Computed values

formula	space group	theory	p-type doping limit above the VBM [eV]	n-type Fermi-level pinning position below the conduction band edge [eV]
Zn2PdO4	P4122	the study of doping limits (r2SCAN, against HSE06's band edges)	1.32	0.33